| compound | space group | case | method | Pt-site substitutional solution enthalpy of W [eV] | heat of solution of tungsten on the platinum sublattice at the solubility limit [eV] | W_Pt defect relaxation volume ΔV_rel [Å3] | solute–vacancy binding energy of W substituting for Pt [eV] |
|---|---|---|---|---|---|---|---|
| PtB | No. 166 | dilute W impurity | DFT-r2SCAN | 0.49 | 1.74 | -1.1 | 0.23 |